{"compound": "Mg2MnNi3", "space_group": "P63/mmc", "system": "neutral Mn vacancy, 36-atom cell", "method": "PBEsol+DMFT", "largest lasting magnetic moment of any d shell in the paramagnetic regime [μB]": 3.251, "maximum short-time (τ = 0) d-shell moment [μB]": 3.443}